We ran DFT-LDA on Pb3Se2Te (space group C2/m) (ordered C2/m structure) (remark: doubtful: it includes the strain energy of another functional's geometry) and found that its energy per atom referenced to the C2/c atomic arrangement is -4.193 meV atom⁻¹.
When LiAuS2 (space group P-1) (P-1 order with 64% unlike pairs) is calculated with DFT (PBE), the energy per atom referenced to the C2/c atomic arrangement is -3.294 meV atom⁻¹.